At the PBEsol0+SOC level, Zn₂Si₂PSb₃ (C2) shows a bulk elastic modulus of 69 GPa.
At the rVV10 level, Ge₄S₅Se₃ (Pm) shows a bulk elastic modulus of 39 GPa.
According to PET-OMat-S (machine-learned potential), AuSnBi (P3m1) has a bulk elastic modulus of 42 GPa.
At the PBEsol level, Fe6Ga3Al2V (Immm) shows a bulk elastic modulus of 210 GPa.
According to PBEsol, K₃Bi₃Te₂SSe₃ (Cm) has a bulk elastic modulus of 32 GPa.
According to r²SCAN, BaCa2P2 (P-3m1) has a bulk elastic modulus of 42 GPa.
According to HSE06, Sc₄InAl (P6̄m2) has a bulk elastic modulus of 73 GPa.
According to vdW-DF2, Al₂InGaAsSb₃ (Amm2) has a bulk elastic modulus of 36 GPa.
At the HSE06 level, MnCoNiZn (F4̄3m) (remark: doubtful) shows a bulk elastic modulus of 108 GPa.
According to r²SCAN, Y₂Zr₄Pt₅Rh (I4/mmm) has a bulk elastic modulus of 139 GPa.
According to PBEsol, HfRu2B2 (I4/mmm) has a bulk elastic modulus of 261 GPa.
According to PET-MAD-S 1.6 (machine-learned potential), Rb₂KPdCl₆ (I4/m) has a bulk elastic modulus of 21 GPa.
At the PBEsol level, Ca3Nb2O8 (C2/m) shows a bulk elastic modulus of 90 GPa.
At the PET-MAD-S 1.6 (machine-learned potential) level, Ta₃NbGa₄ (Cm) shows a bulk elastic modulus of 157 GPa.
At the PBEsol level, lithium indium oxide (LiInO₂) (P3m1) shows a bulk elastic modulus of 105 GPa.
At the PBEsol level, GaSbSSe3 (P1) shows a bulk elastic modulus of 16 GPa.
At the PET-OMAD-S (machine-learned potential) level, SrPd₂GaP (I4mm) shows a bulk elastic modulus of 86 GPa.
At the LDA level, InAlPSb (P4̄m2) shows a bulk elastic modulus of 64 GPa.
According to PET-OMat-S (machine-learned potential), Na₂PbI₄ (Cmmm) has a bulk elastic modulus of 9 GPa.
At the PET-OMat-S (machine-learned potential) level, La₂Rh₄Zn₅In (Cmmm) shows a bulk elastic modulus of 98 GPa.
At the PET-OMat-S (machine-learned potential) level, Mn₂FeSn (F4̄3m) shows a bulk elastic modulus of 115 GPa.
At the PBEsol level, Ge₃Si₆C (Cm) shows a bulk elastic modulus of 96 GPa.
At the r²SCAN level, titania(B) shows a bulk elastic modulus of 200 GPa. In the lab, TiO2 (rutile, P42/mnm) shows a bulk modulus of 210.6 GPa (298 K, Reuss value from single-crystal elastic constants).
At the PBEsol level, KNa2Au3BiSb (R3m) shows a bulk elastic modulus of 29 GPa.
At the PET-OMat-S (machine-learned potential) level, Rh₃Al₅ (P6̄m2) shows a bulk elastic modulus of 124 GPa.
At the MACE-MPA-0 (machine-learned potential) level, ScZnAsO (R3̄m) shows a bulk elastic modulus of 94 GPa.
According to MACE-MPA-0 (machine-learned potential), ScHfIrAg (F-43m) has a bulk elastic modulus of 141 GPa.
According to PET-OMat-S+D3(BJ) (machine-learned potential), ScSb2O4Cl (P4/mmm) has a bulk elastic modulus of 87 GPa.
At the EAM (force field) level, Zr₂TiNi (P4/mmm) shows a bulk elastic modulus of 116 GPa.
At the PBEsol level, SrScZn₂Ga₂ (P3̄m1) shows a bulk elastic modulus of 62 GPa.
According to PBEsol, SrCa3Cl4Br4 (Cm) has a bulk elastic modulus of 25 GPa.
At the PBEsol level, K2SnH6 (Fm-3m) shows a bulk elastic modulus of 16 GPa.